1. Zr4PdAg in Cmmm: r2SCAN nearest-neighbour bond length d(Zr–Ag) 2.96 angstrom, nearest-neighbour bond length d(Zr–Pd) 2.96 angstrom
2. Bi₄SnS₇ in P2₁/m, No. 11: r2SCAN+rVV10 nearest-neighbour bond length d(Bi–S) 2.53 angstrom, nearest-neighbour bond length d(Sn–S) 2.71 angstrom
3. K₂YPuTe₄ in P2/m, No. 10: r2SCAN+rVV10 nearest-neighbour bond length d(Y–Te) 3.10 angstrom, nearest-neighbour bond length d(Pu–Te) 3.15 angstrom, nearest-neighbour bond length d(K–Te) 3.47 angstrom
4. Li₄Ca₃Ge₂N₆ in C2/m, No. 12: r2SCAN nearest-neighbour bond length d(Ge–N) 1.82 angstrom, nearest-neighbour bond length d(Li–N) 1.94 angstrom, nearest-neighbour bond length d(Ca–N) 2.41 angstrom
5. BaHgSn₂Cl₈ in P-1, No. 2: r2SCAN+rVV10 nearest-neighbour bond length d(Hg–Cl) 2.33 angstrom, nearest-neighbour bond length d(Sn–Cl) 2.58 angstrom, nearest-neighbour bond length d(Ba–Cl) 3.01 angstrom
6. K3Yb(SO4)3 in Cc: r2SCAN nearest-neighbour bond length d(S–O) 1.46 angstrom, nearest-neighbour bond length d(Yb–O) 2.16 angstrom, nearest-neighbour bond length d(K–O) 2.71 angstrom
7. CsH₃P₂O₇·H₂O in P-1, No. 2: r2SCAN nearest-neighbour bond length d(H–O) 0.97 angstrom, nearest-neighbour bond length d(P–O) 1.49 angstrom, nearest-neighbour bond length d(Cs–O) 3.12 angstrom
8. Sc₄IrPt₃ in Pmmm, No. 47: r2SCAN nearest-neighbour bond length d(Sc–Ir) 2.80 angstrom, nearest-neighbour bond length d(Sc–Pt) 2.81 angstrom
9. BaPb₂F₆ in C2/m, No. 12: r2SCAN nearest-neighbour bond length d(Pb–F) 2.33 angstrom, nearest-neighbour bond length d(Ba–F) 2.61 angstrom
10. AuZn₈ in I4/mmm, No. 139: r2SCAN distance between nearest zinc atoms 2.68 angstrom, nearest-neighbour bond length d(Au–Zn) 2.76 angstrom
11. AgV₄Se₈ in C2/m, No. 12: r2SCAN nearest-neighbour bond length d(V–Se) 2.44 angstrom, nearest-neighbour bond length d(Ag–Se) 2.71 angstrom
12. LaRhGe₂ in Immm, No. 71: r2SCAN nearest-neighbour bond length d(Rh–Ge) 2.49 angstrom, distance between nearest germanium atoms 2.51 angstrom, nearest-neighbour bond length d(La–Ge) 3.05 angstrom, nearest-neighbour bond length d(La–Rh) 3.23 angstrom
13. MgAg₂Au₂ in C2/m, No. 12: r2SCAN nearest-neighbour bond length d(Mg–Au) 2.85 angstrom, distance between nearest silver atoms 2.87 angstrom
14. La₃S₅ in P6₃/mcm, No. 193: r2SCAN nearest-neighbour bond length d(La–S) 2.88 angstrom, distance between nearest sulfur atoms 2.89 angstrom
15. Sr3Pd2 in P4/mbm: r2SCAN distance between nearest palladium atoms 2.82 angstrom, nearest-neighbour bond length d(Sr–Pd) 3.24 angstrom
16. La₃CuGa₁₀ in Pmmm, No. 47: r2SCAN distance between nearest gallium atoms 2.45 angstrom, nearest-neighbour bond length d(Cu–Ga) 2.52 angstrom, nearest-neighbour bond length d(La–Ga) 3.26 angstrom